Ta(CH3O)(NH3)(ads) → Ta(CH3O)(NH2)(ads) + H(ads) on ε-TaN(10-11) (N termination) by rev-vdW-DF2 => stretched N-H bond length in the TS geometry (bond breaking) 1.32 Å, TS imaginary mode frequency with a frozen slab (absolute value) 1264 1/cm, transition-state net Bader charge of the adsorbate 0.60 e, ΔZPE‡ (forward) -0.17 eV
NH3* dissociation to NH2* and H* on the Mo(110) surface with 2.3 preadsorbed EtCp ligands per nm², A = 1.75 nm² by rev-vdW-DF2 => stretched N-H bond length in the TS geometry (bond breaking) 1.34 Å, TS imaginary mode frequency with a frozen slab (absolute value) 1282 1/cm, transition-state net Bader charge of the adsorbate -0.31 e, ΔZPE‡ (forward) -0.19 eV